Simulation summary

Ra2SiO4 (space group #62) was studied in Slack's formula on r2SCAN's elastic constants, where its lattice thermal conductivity at 300 K by Slack's formula equals 1.7 W/(m K). Within Slack's formula on r2SCAN's elastic constants, ordered NaTa0.5Nb0.5O2 (space group #164) is found to have a lattice thermal conductivity at 300 K by Slack's formula of 19.6 W/(m K). Within Slack's formula on r2SCAN's elastic constants, Pd3K4Cs2C6 (space group #20) is found to have a lattice thermal conductivity at 300 K by Slack's formula of 0.2 W/(m K). Within Slack's formula on r2SCAN+U's elastic constants, Na2AgCu3O6 (space group C2/m) is found to have a lattice thermal conductivity at 300 K by Slack's formula of 1.4 W/(m K). Within Slack's formula on r2SCAN's elastic constants, MgCa2SiTe (space group #129) is found to have a lattice thermal conductivity at 300 K by Slack's formula of 8.7 W/(m K). Pt2TiO6 (space group C2/m) was studied in Slack's formula on r2SCAN's elastic constants, where its lattice thermal conductivity at 300 K by Slack's formula equals 3.3 W/(m K). Within Slack's formula on r2SCAN's elastic constants, TlNi3ScHf3Te8 (space group Cm) is found to have a lattice thermal conductivity at 300 K by Slack's formula of 0.6 W/(m K). P2O5 (space group #15) was studied in Slack's formula on r2SCAN's elastic constants, where its lattice thermal conductivity at 300 K by Slack's formula equals 18.5 W/(m K). Within Slack's formula on r2SCAN+U's elastic constants, CrB4O6N (space group #216) is found to have a lattice thermal conductivity at 300 K by Slack's formula of 61.1 W/(m K). Within Slack's formula on r2SCAN+U's elastic constants, HgCu2Rb4O4 (space group #12) is found to have a lattice thermal conductivity at 300 K by Slack's formula of 0.4 W/(m K). Within Slack's formula on r2SCAN's elastic constants, Ba2Si3O12Te2 (space group #198) is found to have a lattice thermal conductivity at 300 K by Slack's formula of 2.0 W/(m K). W6ZrLi8N12 (space group #162) was studied in Slack's formula on r2SCAN's elastic constants, where its lattice thermal conductivity at 300 K by Slack's formula equals 22.9 W/(m K).